As measured, Ga4SnS7 (Pc) has a band gap of 3.1 eV (monoclinic). Ga4SnS7 (Pc) was studied in HSE06, where its calculated band gap E$_g$ equals 3.24 eV.
Within PBE0, Al2Mo2O8(AsO4) (C2/c) (remark: the magnetic order is undecided) is found to have a net magnetization of 0.06 μ_B/atom.
Within r2SCAN, Ba$_2$XeO$_6$ (#225) is found to have an atomic volume of 16.0 Å3/atom.
Within r2SCAN, Ti3In2C2 (P-3m1) is found to have a bulk modulus K of 133 GPa.
Within r2SCAN, a (110)-oriented Y$_2$IrGe$_6$ surface (#64) is found to have a workfunction of 4.01 eV.
Within HSE06, BaCeGd$_{11}$Cu$_3$O$_{24}$ (#1) is found to have a calculated E$_g$^dir of 2.37 eV, a density of 7.61 g/cc and a decomposition energy ΔE$_d$ (compound minus competing phases) of 86 meV atom⁻¹.
K$_7$Cu$_6$Au$_{22}$ (#12) was studied in r2SCAN, where its elastic shear modulus equals 23 GPa and its Young's modulus equals 62 GPa.
Within r2SCAN, TaAg$_{55}$Al$_8$ (#123) is found to have an E$_f$ of 0.00 eV per atom.
Ba$_2$Ta$_2$O$_7$ (#63) was studied in r2SCAN+rVV10, where its net magnetization equals 0.00 μ_B/atom.
Rb$_5$SnF$_4$ (#82) was studied in r2SCAN, where its density equals 3.88 g/cc, its decomposition energy ΔE$_d$ (compound minus competing phases) equals 64 meV atom⁻¹ and its atomization energy per atom equals 3.36 eV per atom.
Within r2SCAN, Pt$_2$GaO$_6$ (#136) is found to have a net magnetization of 0.09 μ_B/atom.
Within r2SCAN+rVV10, SrPbTe$_2$ (#123) is found to have a density of 6.40 g/cc, a decomposition energy ΔE$_d$ (compound minus competing phases) of 8 meV atom⁻¹ and an atomization energy per atom of 3.77 eV per atom.